DFT results

[r2SCAN meta-GGA] C4 Er1 Ta3 (Cmmm) (remark: 4f moments left out): net magnetization = 0.00 Bohr magnetons per atom
[HSE06 with spin-orbit coupling where it matters, at 300 K] ordered In₀.₈₇₅Al₀.₁₂₅As (F-43m): m*_DOS,h (HSE06) = 0.75 m₀